optB86b-vdW predicts that Bi2Te3-type indium(III) telluride [R-3m] has a net magnetic moment μ of 0.00 μB/atom.

r²SCAN predicts that ZnNa2GeO4 [Pc] has a low-frequency dielectric constant of 6.1.

r2SCAN+rVV10 gives Hg2CuBSe4 [I-4] a density of 7.44 g/cm^3, an E_hull (compound itself excluded from the hull) of 38 meV/atom and an E_coh of 3.04 eV/atom.

r²SCAN predicts that the (102) surface of BiPd2Ba [Pnma] has a surface energy per unit area of 0.66 J/m².